Within LAK with a full core hole on r2SCAN geometries, an O atom (neighbours Ga at 1.83 Å (which has 4 O), Zn at 2.07 Å (4 O), In at 2.19 Å (5 O), In at 2.40 Å (6 O)) in InGaZnO4 quenched into the amorphous state at 270 K ps⁻¹ (defect-free, quenched sample 2, rearranged to a lower-energy structure, broadened by 1 eV, energy axis aligned to the experimental ZnO peak) (remark: such values missed their lab check; a learned potential made the glass) is found to have an E_onset (O K-edge, σ = 0.25 Mb) of 531.98 eV, an O K-edge XAS intensity-weighted average energy (IWAE, 528–548 eV) of 538.45 eV, a X-ray absorption peak energy E_p (O K edge, 1st of 2 peaks) of 533.8 eV and an energy of the 2nd of 2 peaks in the O K-edge XANES of 537.9 eV.
Within a collision-limit estimate on r2SCAN-D4//PBE0-D3(BJ), the gas-phase reaction [AlH2Br]2 → 2 AlH2Br (remark: not checked against measurements) is found to have a common logarithm of an upper bound on the high-pressure-limit rate constant in s⁻¹ at 200 °C of 2.9, a common logarithm of an upper bound on the high-pressure-limit rate constant in s⁻¹ at 300 °C of 5.4 and a common logarithm of an upper bound on the high-pressure-limit rate constant in s⁻¹ at 400 °C of 7.2.